DFT results

Compound & Symmetry & System & Method & Remark & Result \\
\hline
CoCuO$_4$ & I4$_1$md & at p = 4 GPa & r2SCAN & - & electronic DOS in a window of about ±0.4 eV centered on the Fermi energy 0.512 states/eV per atom; spin polarization around the Fermi energy -41.97 %; maximum local spin moment 0.898 Bohr magnetons \\
VOCl$_2$ & C2/m & cell parameters taken from NbOCl$_2$ & rev-vdW-DF2 & - & electronic DOS in a window of about ±0.4 eV centered on the Fermi energy 0.391 states/eV per atom; spin polarization around the Fermi energy 96.10 %; maximum local spin moment 1.082 Bohr magnetons \\
ordered Nb$_3$As$_{0.75}$P$_{0.25}$ & Fm$\bar{3}$ & - & PBEsol & doubtful: the average over energy may be far from the value at the Fermi level itself, and can even change the other way & electronic DOS in a window of about ±0.4 eV centered on the Fermi energy 0.653 states/eV per atom \\
Nb$_{11}$W & Immm & at p = 10 GPa & PBEsol & - & electronic DOS in a window of about ±0.4 eV centered on the Fermi energy 1.236 states/eV per atom \\
MgFeCl$_6$ & R$\bar{3}$ & moments aligned ferromagnetically & r2SCAN & - & electronic DOS in a window of about ±0.4 eV centered on the Fermi energy 0.386 states/eV per atom; spin polarization around the Fermi energy 81.27 %; maximum local spin moment 3.378 Bohr magnetons \\
NbWS$_2$Se$_2$ & P$\bar{3}$m1 & - & LDA & - & electronic DOS in a window of about ±0.4 eV centered on the Fermi energy 0.388 states/eV per atom \\
La4AgO7 & C2/m & - & PBEsol & - & electronic DOS in a window of about ±0.4 eV centered on the Fermi energy 0.057 states/eV per atom \\
In$_3$S$_4$ & Fd$\bar{3}$m & - & HSE06 & - & electronic DOS in a window of about ±0.4 eV centered on the Fermi energy 0.296 states/eV per atom \\
ordered VSe$_{1.75}$S$_{0.25}$ & P3m1 & spin-paired calculation & rVV10 & - & electronic DOS in a window of about ±0.4 eV centered on the Fermi energy 0.728 states/eV per atom; energy difference E − E$_{FM}$ (reference initialized as FM) 35.51 meV per V atom \\
Ti$_2$W$_{10}$Al$_3$Cu & Fmm2 & (001) plane strained biaxially by +4.5% & HISS & - & electronic DOS in a window of about ±0.4 eV centered on the Fermi energy 0.544 states/eV per atom \\
Sn$_6$GePb$_5$ & P3m1 & - & PBEsol & - & electronic DOS in a window of about ±0.4 eV centered on the Fermi energy 0.268 states/eV per atom \\
BaAuZn & Cmcm & - & r2SCAN & - & electronic DOS in a window of about ±0.4 eV centered on the Fermi energy 0.594 states/eV per atom \\
Bi$_8$O$_8$Te$_3$S & P4/mmm & - & SCAN & - & electronic DOS in a window of about ±0.4 eV centered on the Fermi energy 0.035 states/eV per atom \\
AlB2As3 & P63mc & on the lattice of AlB2P3 & r2SCAN & - & electronic DOS in a window of about ±0.4 eV centered on the Fermi energy 0.095 states/eV per atom \\
ordered Zr$_{0.5}$Ti$_{0.5}$Hf$_2$TaGe$_2$ & Pmm2 & - & vdW-DF & - & electronic DOS in a window of about ±0.4 eV centered on the Fermi energy 0.702 states/eV per atom \\
ScHfCoZn & P4mm & moments aligned ferromagnetically & vdW-DF-cx & - & electronic DOS in a window of about ±0.4 eV centered on the Fermi energy 0.762 states/eV per atom; spin polarization around the Fermi energy -2.86 % \\
HfTa$_2$VO$_8$ & C222 & at p = 12 GPa & PBEsol & - & electronic DOS in a window of about ±0.4 eV centered on the Fermi energy 0.256 states/eV per atom; spin polarization around the Fermi energy 52.28 %; maximum local spin moment 1.968 Bohr magnetons \\
GdAg2In & Pm-3m & - & HISS & - & electronic DOS in a window of about ±0.4 eV centered on the Fermi energy 0.415 states/eV per atom; spin polarization around the Fermi energy 35.41 %; maximum local spin moment 7.606 Bohr magnetons \\
CeCuHf2N4 & Cmcm & +1.6% biaxial strain in the (001) plane & HSE06 & - & electronic DOS in a window of about ±0.4 eV centered on the Fermi energy 0.100 states/eV per atom; spin polarization around the Fermi energy 54.80 %; maximum local spin moment 0.810 Bohr magnetons \\
MgYPd$_4$SnPb & C2/m & at p = 5 GPa & LDA & - & electronic DOS in a window of about ±0.4 eV centered on the Fermi energy 0.413 states/eV per atom \\
NbPdSi & Pnma & (001) plane strained biaxially by +1% & r2SCAN & - & electronic DOS in a window of about ±0.4 eV centered on the Fermi energy 0.526 states/eV per atom; E(ε) − E(0) 2.988 meV atom⁻¹; average in-plane normal stress (+ tensile, − compressive) 3.200 GPa \\
CaPdIn$_4$ & Cmcm & - & PBEsol & - & electronic DOS in a window of about ±0.4 eV centered on the Fermi energy 0.362 states/eV per atom \\
Lu$_5$HfN$_6$ & C2/m & cell parameters taken from Sc$_5$HfN$_6$ & r2SCAN & - & electronic DOS in a window of about ±0.4 eV centered on the Fermi energy 0.100 states/eV per atom \\
MnIr3O8 & R-3m & +1% uniaxial strain along [11-20] & rev-vdW-DF2+SOC & - & electronic DOS in a window of about ±0.4 eV centered on the Fermi energy 0.584 states/eV per atom; maximum local spin moment 2.829 Bohr magnetons; largest orbital moment magnitude on any atom 0.050 Bohr magnetons \\